First-principles data

r2SCAN+rVV10 predicts that EtSH adsorbed on bare zinc-blende ZnS(110) (coverage 0.82 per nm², intact) has a shortest bond length between an S atom of the adsorbate and an Zn atom of the surface of 2.44 Å.